First-principles data

Q: What does LDA+SOC give for hexagonal vanadium monoselenide in No. 194 (remark: not the ground state)?
A: The total magnetic moment per atom is 1.16 μB per atom.

Task: estimate the HSE result for tetragonal Rb2CrCl2Br2 in No. 139 (ferromagnetically ordered).
Answer: total magnetic moment per atom 0.57 μB per atom

Task: estimate the r2SCAN+rVV10 result for monoclinic HfTa2VS8 in No. 10.
Answer: total magnetic moment per atom 0.16 μB per atom

Q: What does GGA-PBEsol give for MnFePt2Ni4 in Pmm2?
A: The total magnetic moment per atom is 1.21 μB per atom.

Q: What does DFT-LDA give for NiCo6Ge in P-6m2?
A: The total magnetic moment per atom is 1.07 μB per atom.

Q: What does HSE give for tetragonal NpGa3 in No. 123 (+2.25% uniaxial strain parallel to [110]) (remark: not the ground state)?
A: The total magnetic moment per atom is 0.00 μB per atom.

Q: What does HSE give for cubic IrCo in No. 221 (remark: not the ground state)?
A: The total magnetic moment per atom is 1.74 μB per atom.

Q: What does HSE give for trigonal Mn2Ir3Ge in No. 164 (at 6 GPa)?
A: The total magnetic moment per atom is 1.52 μB per atom.